Computed values

HSE06 gives In$_4$K$_4$As$_3$P (space group P1) (remark: doubtful) a mean electron effective mass of 0.20 m_e. HSE06 predicts that the (001) surface of NiPt (space group I41/amd) (9.5 Å film) has a net magnetic moment of 0.70 μB/atom. r²SCAN predicts that a neutral Zr monovacancy in CuZr$_2$As$_4$ (space group P$\bar{4}$m2) (28 atoms/cell) has a mean outward shift of the defect site's first shell of neighbours of -0.029 Å and a largest shift of a host atom of 0.084 Å. MS-B86bl predicts that the Sn$_2$GaSb(110) surface (space group I$\bar{4}$2d) (11.2 Å thick) has a work function of 4.14 eV.